Crystal; Space group; Functional; Density of states within about 0.4 eV of the Fermi level [states/eV per atom]
monoclinic CoTi3; C2/m; DFT-r2SCAN; 1.145